UFe3B2 in P6/mmm by r²SCAN → mean phonon frequency ⟨ω⟩ for U atoms 95 cm⁻¹, mean phonon frequency ⟨ω⟩ for Fe atoms 233 cm⁻¹, mean phonon frequency ⟨ω⟩ for B atoms 512 cm⁻¹
MgGeO3 in P2_1/m by r2SCAN+rVV10 → mean phonon frequency ⟨ω⟩ for Mg atoms 341 cm⁻¹, mean phonon frequency ⟨ω⟩ for Ge atoms 300 cm⁻¹, mean phonon frequency ⟨ω⟩ for O atoms 488 cm⁻¹